Calculated properties

BaZnS2 (Pnma), at 300 K
functional: r2SCAN+rVV10
heat-carrier mean free path (median): 5.4 nm
median group velocity of heat-carrying phonons: 1.9 km/s
median phonon lifetime (heat-carrying modes): 3.3 ps

SrNiTeO6 (P312), at 300 K
functional: r2SCAN+U
heat-carrier mean free path (median): 32 nm
median group velocity of heat-carrying phonons: 2.9 km/s
median phonon lifetime (heat-carrying modes): 12 ps

scheelite-type ytterbium phosphate, at 600 K
functional: r²SCAN
heat-carrier mean free path (median): 16 nm
median group velocity of heat-carrying phonons: 3.0 km/s
median phonon lifetime (heat-carrying modes): 4.9 ps

Mg2OS (Pmmn), at 600 K
functional: r²SCAN
heat-carrier mean free path (median): 3.9 nm
median group velocity of heat-carrying phonons: 3.8 km/s
median phonon lifetime (heat-carrying modes): 1.1 ps

YGeF7 (P21), at 300 K
functional: r²SCAN
heat-carrier mean free path (median): 4.4 nm
median group velocity of heat-carrying phonons: 2.4 km/s
median phonon lifetime (heat-carrying modes): 1.8 ps

CsUO3F (P21/m), at 300 K
functional: r²SCAN
heat-carrier mean free path (median): 5.5 nm
median group velocity of heat-carrying phonons: 1.8 km/s
median phonon lifetime (heat-carrying modes): 3.9 ps

BiAlCrO6 (P42nm), at 300 K
functional: r²SCAN
heat-carrier mean free path (median): 50 nm
median group velocity of heat-carrying phonons: 3.2 km/s
median phonon lifetime (heat-carrying modes): 14 ps

HfTeO5 (C2/c), at 600 K
functional: r²SCAN
heat-carrier mean free path (median): 16 nm
median group velocity of heat-carrying phonons: 4.0 km/s
median phonon lifetime (heat-carrying modes): 3.6 ps

ScHBrCl (P63mc), at 300 K
functional: r2SCAN+rVV10
heat-carrier mean free path (median): 32 nm
median group velocity of heat-carrying phonons: 2.9 km/s
median phonon lifetime (heat-carrying modes): 9.4 ps

Li4Sr3Si2N6 (C2/m), at 300 K
functional: r²SCAN
heat-carrier mean free path (median): 13 nm
median group velocity of heat-carrying phonons: 3.0 km/s
median phonon lifetime (heat-carrying modes): 4.7 ps

CuAl5Se8 (C2), at 600 K
functional: r²SCAN
heat-carrier mean free path (median): 62 nm
median group velocity of heat-carrying phonons: 2.5 km/s
median phonon lifetime (heat-carrying modes): 21 ps

α-BaCaAlF7, at 300 K
functional: r²SCAN
heat-carrier mean free path (median): 14 nm
median group velocity of heat-carrying phonons: 2.3 km/s
median phonon lifetime (heat-carrying modes): 5.3 ps

BaMg2S3 (Immm), at 600 K
functional: r²SCAN
heat-carrier mean free path (median): 3.2 nm
median group velocity of heat-carrying phonons: 2.7 km/s
median phonon lifetime (heat-carrying modes): 1.6 ps

Gd3AuO6 (P-1), at 600 K
functional: r²SCAN
heat-carrier mean free path (median): 39 nm
median group velocity of heat-carrying phonons: 2.6 km/s
median phonon lifetime (heat-carrying modes): 13 ps

Sr2MnO4 (I4/mmm), at 600 K
functional: r2SCAN+U
heat-carrier mean free path (median): 19 nm
median group velocity of heat-carrying phonons: 3.6 km/s
median phonon lifetime (heat-carrying modes): 4.4 ps

B2AsP (I-42d), at 300 K
functional: r²SCAN
heat-carrier mean free path (median): 750 nm
median group velocity of heat-carrying phonons: 4.9 km/s
median phonon lifetime (heat-carrying modes): 160 ps